First-principles data

We ran r2SCAN ΔSCF on r2SCAN+rVV10 geometries on a Si atom (in SiH3; bonded to 3 H, and to O of the surface) of reacted Si2H6 (split into SiH3 (on Si) and H4OSi (with OH from the slab, with no bond to the surface)) on Si₀.₅Ge₀.₅(100) with all dimers as OH–Si–Ge–H, alternating in orientation along the row (surface concentration Γ = 0.82 nm⁻²) (remark: its lab check passed, but had no case like this; one random arrangement of the alloy; other products may be lower) and found that its Si 2p3/2 core ionization energy (relative to the vacuum level of the surface with no adsorbate, calibrated using one experimental peak) is 106.53 eV, its ΔEB(Si 2p3/2) relative to the substrate line is 2.89 eV, its Si 2p3/2 core-level shift excluding final-state screening, relative to the same line of the substrate is 0.34 eV and its final-state component of the Si 2p3/2 CLS (referenced to the substrate line) is 2.55 eV.
When the band of the O-H stretch of weakly hydrogen-bonded OH bonded to two Zn (one mode per cell) at the reacting site before the step O-H* + O-MoO2Cl* → (O)2MoO2* + HCl (earlier: MoO2Cl2 binds at O-H and loses Cl as HCl) on a-InGaZnO₄ (6.9 OH/nm²) (1.2 nm² per periodic cell) is calculated with rev-vdW-DF2 (remark: one small patch, and a learned potential made the glass), the mean length of the bonds involved in the stretch is 0.976 Å.
When the reaction Ti(CH3CH(CH3)O)2N* → Ti(CH3CH(CH3)O)N* + CH3CH(CH3)O* on N/Ti-terminated TiN(100) is calculated with harmonic transition-state theory on RPBE//rev-vdW-DF2, the base-10 logarithm of the forward reaction rate constant in s⁻¹ at 200 °C is -7.2, the base-10 logarithm of the forward reaction rate constant in s⁻¹ at 300 °C is -3.8, the base-10 logarithm of the forward reaction rate constant in s⁻¹ at 400 °C is -1.5 and the log₁₀(k_−1/s⁻¹), reverse step, per site with θ = 1 for each reacting adsorbate, T = 300 °C is 6.0.
When substitutional O at the C site near the interface between SiO₂ and the polar faces of 4H-SiC (SiO₂/4H-SiC interface #2 (C-face, (000-1)), 0.1 Å on the amorphous SiO₂ side, bonded to 4 Si) is calculated with HSE06 (remark: one site in one model; this method missed its lab check; includes rebonding), the vertical charge transition level (charge +1 to 0) above the valence-band maximum of 4H-SiC is 2.92 eV, the E_rel (q: +1 → 0, after the vertical transition) is 1.10 eV, the vertical charge transition level (charge 0 to +1) above the valence-band maximum of 4H-SiC is 0.23 eV, the E_rel (q: 0 → +1, after the vertical transition) is 1.60 eV and the configuration-coordinate difference ΔQ between the +1 and 0 charge states is 8.5 amu^½ Å.
When the reaction in which Br₂ in water oxidizes the indium–phosphorus bond of the InP model cluster In(OH)₂(H₂O)-PH₂ (3 more waters included explicitly, 1 mol dm⁻³ etchant, oxidation proceeds stepwise) is calculated with ωB97M-V/C-PCM//B3LYP-D4 (remark: this method missed its lab check; the change with temperature is unreliable; rough, as its top isn't a saddle; the metal has fewer neighbors than in many solids, so may react far more easily than its film; the metal may hold too few waters; ωB97M-V's barriers on metals are below measured ones), the log10 of the per-bond transition state theory rate in s⁻¹ at 80 °C in 1 M etchant is 10.8.
When a single Mg adatom on bare NiSi(010), in the setting Pnma, whose b is the shortest axis is calculated with rev-vdW-DF2 (remark: the same calculation in r2SCAN+rVV10 missed its lab check on metal adatoms; probably depends on the cell's size; the thin slab distorts; the surface is metastable, as it has a lower form), the E_ads (vs. isolated atom, negative = bound) is -2.221 eV.
When the decomposition step of surface-bound cyclic CH₂CH₂CH₂CH₂CH₂CH to cyclic CH₂CH₂CH₂CH₂CHCH plus adsorbed H on Al/Ru-terminated RuAl(110) is calculated with rev-vdW-DF2, the carbon-hydrogen distance in the activated complex (bond being broken) is 1.51 Å, the imaginary frequency of the transition state (magnitude, rigid slab) is 737 cm⁻¹, the total net Bader charge of the adsorbed species in the TS geometry is -0.34 e and the zero-point energy correction to the forward activation energy is -0.09 eV.
We ran PBEsol on the antipolar Pbca phase of HfO₂ with Eu substituted on 6.25% of the cation sites and 1.56% of the O sites vacant for charge compensation (zero stress, one Hf₃₀Eu₂O₆₃ special quasirandom structure (SQS)) (remark: not checked against measurements) and found that its energy referenced to the polar Pca21 structure is -11.0 meV per formula unit.